Simulation summary

With CCSD(T)//ωB97X-D3(BJ), we obtain for the dissociative attachment process e + AsF4 → F⁻ + AsF3 in the gas phase (remark: not checked against measurements) a thermochemical threshold at 0 K of -1.89 eV.

With PBE0-D3(BJ)//ωB97X-D3(BJ), we obtain for the gas-phase dissociative ionization e⁻ + Pd(allyl)(NH2) → Pd(allyl)⁺ + NH2 + 2 e⁻ (remark: not checked against measurements) a thermochemical threshold at 0 K of 9.20 eV.

With r²SCAN-D4//ωB97X-D3(BJ), we obtain for the gas-phase dissociative ionization e⁻ + CF3CF2CHF2 → n-C3F7 + H⁺ + 2 e⁻ (parent molecule: 1,1,1,2,2,3,3-heptafluoropropane) a thermochemical threshold at 0 K of 17.69 eV.

Calculations on dissociative ionization of gaseous GeH2(SiH3) by electron impact to give rearranged GeH(SiH3)⁺, neutral H and 2 outgoing electrons with ωB97M-V//ωB97X-D3(BJ) (remark: not checked against measurements) yield a thermochemical threshold at 0 K of 10.41 eV.